Simulation summary

Formula, Space group, Method, Remark, Energy relative to the Pna21 phase [meV/atom]
α-quartz SiO₂, -, GGA-PBE, -, 9.23
Sc₂O₃, "R3̄, rhombohedral", r²SCAN+rVV10, -, 1.09
chalcopyrite MgSiN₂, "I4̄2d, tetragonal", r²SCAN+D3(BJ), doubtful: it includes the strain energy of another functional's geometry, 32.78
alpha-NaFeO2-type InLiSe₂, -, GGA-PBE, -, 83.07
ZnGeN₂, "P2₁/c, monoclinic", WC, doubtful: it includes the strain energy of another functional's geometry, 79.25